DFT results

When CoCl₂ on Al/Co-terminated CoAl(110) with 3.3 preadsorbed CH₃CH(CH₂)CH₃ per nm² (in-plane cell area 0.91 nm²) is calculated with rev-vdW-DF2, the shortest bond from adsorbate Co to surface Co is 2.23 Å, the shortest bond from adsorbate Co to surface Al is 2.56 Å, the shortest bond from adsorbate Cl to surface Co is 2.34 Å, the shortest bond from adsorbate Cl to surface Al is 2.49 Å and the longest Co-Cl bond length within the adsorbate is 2.42 Å.